DFT results

crystal & symmetry & functional & mean Bader charge on scandium atoms [e] & mean Bader charge on arsenic atoms [e] & mean Bader charge on phosphorus atoms [e] & mean Bader charge on sulfur atoms [e] \\
\hline
monoclinic Sc$_4$AsP$_2$S & P2/m, no. 10 & r2SCAN meta-GGA & 1.70 & -1.69 & -1.81 & -1.48 \\